## orthorhombic TiVCo₂Si₂ [Pmc2₁, No. 26], uniaxially strained by +2.4% along [001]
GGA-PBE results
mean density of states in a window of roughly ±0.4 eV centred on E_F: 0.781 states/eV per atom
ΔE vs. the undeformed cell: 4.917 meV per atom
uniaxial stress (+ tensile, − compressive): 5.292 GPa

## monoclinic Hf₃Ti₅Si₈ [Pm, No. 6]
SCAN results
mean density of states in a window of roughly ±0.4 eV centred on E_F: 0.351 states/eV per atom

## monoclinic Ti₆CN₅ [C2/m, No. 12], under biaxial strain of +2% in the (100) plane, other dimensions fixed
GGA-PBEsol results
mean density of states in a window of roughly ±0.4 eV centred on E_F: 0.376 states/eV per atom
ΔE vs. the undeformed cell: 15.61 meV per atom
⟨σ_∥⟩ (tension positive): 12.91 GPa

## monoclinic Ag₃AlGa₂S₃Se₃ [Cm, No. 8]
rVV10 results
mean density of states in a window of roughly ±0.4 eV centred on E_F: 0.483 states/eV per atom

## monoclinic Ta₅TiC₆ [C2/m, No. 12], +1.5% equibiaxial strain in (001)
GGA-PBEsol results
mean density of states in a window of roughly ±0.4 eV centred on E_F: 0.319 states/eV per atom
ΔE vs. the undeformed cell: 9.395 meV per atom
⟨σ_∥⟩ (tension positive): 9.227 GPa

## tetragonal NbZrSi₂O₈ [I4̄m2, No. 119]
GGA-PBEsol results
mean density of states in a window of roughly ±0.4 eV centred on E_F: 0.240 states/eV per atom

## rhombohedral K₄CrPtF₁₂ [R3̄m, No. 166], +0.5% equibiaxial strain in (0001)
GGA-PBE results
remark: doubtful
mean density of states in a window of roughly ±0.4 eV centred on E_F: 0.218 states/eV per atom
spin polarization P close to the Fermi level: 97.59 %

## MnPtSb [P-43m]
WC results
remark: doubtful
mean density of states in a window of roughly ±0.4 eV centred on E_F: 0.591 states/eV per atom